First-principles data

| crystal | space group | functional | energy of formation [eV/atom] |
|---|---|---|---|
| InAsAl2P4 | P3m1, No. 156 | PBE+D3(BJ) | -0.2 |